Calculations on TiRuGe [No. 46] with r2SCAN meta-GGA yield a DOS(EF) of 0.30 per eV per atom.

With r2SCAN meta-GGA, we obtain for La₂NiGa [No. 11] a DOS(EF) of 0.83 per eV per atom.

With r2SCAN meta-GGA, we obtain for La2Pt6Si [P-3m1] a DOS(EF) of 0.36 per eV per atom.

With r2SCAN meta-GGA, we obtain for ZrGa₃ [No. 221] a DOS(EF) of 0.36 per eV per atom.

Calculations on V₅WRu₆ [No. 10] with r2SCAN meta-GGA yield a DOS(EF) of 0.72 per eV per atom.

Calculations on CePdGa₆ [No. 123] with r2SCAN meta-GGA yield a DOS(EF) of 0.33 per eV per atom.

Calculations on filled skutterudite NdPt₄Ge₁₂ with r2SCAN meta-GGA yield a DOS(EF) of 0.53 per eV per atom.

Calculations on MgPdAg [No. 194] with r2SCAN meta-GGA yield a DOS(EF) of 0.31 per eV per atom.

With r2SCAN meta-GGA, we obtain for CoNi₃Pt [No. 11] a DOS(EF) of 1.20 per eV per atom.

With r2SCAN meta-GGA, we obtain for Sr2Ca7Mg2 [C2/m] a DOS(EF) of 1.10 per eV per atom.

With r2SCAN meta-GGA, we obtain for ScGaGe [No. 63] a DOS(EF) of 0.51 per eV per atom.

Calculations on HfCuAl [No. 44] with r2SCAN meta-GGA yield a DOS(EF) of 0.49 per eV per atom.

With r2SCAN meta-GGA, we obtain for pyrite-type rhodium dioxide a DOS(EF) of 0.33 per eV per atom.

Calculations on Y₃MgRhIr₂In₂ [No. 38] with r2SCAN meta-GGA yield a DOS(EF) of 0.62 per eV per atom.

With r2SCAN meta-GGA, we obtain for Pd6BiSb [P4/mmm] a DOS(EF) of 0.88 per eV per atom.

With r2SCAN meta-GGA, we obtain for Mg3AuZn8 [R3m] a DOS(EF) of 0.24 per eV per atom.